Calculated properties

[anisotropic Eliashberg theory in r2SCAN] Pd3Pb (space group I4/mmm): T_c (anisotropic Eliashberg, r2SCAN) = 0.0 K
[anisotropic Eliashberg theory in r2SCAN] AsIrRb (space group P4/nmm, No. 129): T_c (anisotropic Eliashberg, r2SCAN) = 0.3 K
[anisotropic Eliashberg theory in r2SCAN] La3PbN (space group Pm-3m): T_c (anisotropic Eliashberg, r2SCAN) = 2.2 K
[anisotropic Eliashberg theory in r2SCAN] Be3Rh (space group P-3m1, No. 164): T_c (anisotropic Eliashberg, r2SCAN) = 2.4 K
[anisotropic Eliashberg theory in r2SCAN] RaSr3 (space group Pm-3m, No. 221): T_c (anisotropic Eliashberg, r2SCAN) = 0.0 K
[anisotropic Eliashberg theory in r2SCAN] Cd2La (space group P6/mmm, No. 191): T_c (anisotropic Eliashberg, r2SCAN) = 4.0 K
[anisotropic Eliashberg theory in r2SCAN] Be3Ru (space group P6_3/mmc, No. 194): T_c (anisotropic Eliashberg, r2SCAN) = 6.2 K
[anisotropic Eliashberg theory in r2SCAN] ReTcZr (space group Imma, No. 74): T_c (anisotropic Eliashberg, r2SCAN) = 17.9 K
[anisotropic Eliashberg theory in r2SCAN] ThRu2B2 (space group Fddd): T_c (anisotropic Eliashberg, r2SCAN) = 0.0 K
[anisotropic Eliashberg theory in r2SCAN] AlGe2Nb12Te (space group Fm-3, No. 202): T_c (anisotropic Eliashberg, r2SCAN) = 24.2 K
[anisotropic Eliashberg theory in r2SCAN] AlSi3Y2 (space group P6/mmm, No. 191): T_c (anisotropic Eliashberg, r2SCAN) = 4.7 K
[anisotropic Eliashberg theory in r2SCAN] Al3Mg (space group Pm-3m, No. 221): T_c (anisotropic Eliashberg, r2SCAN) = 0.4 K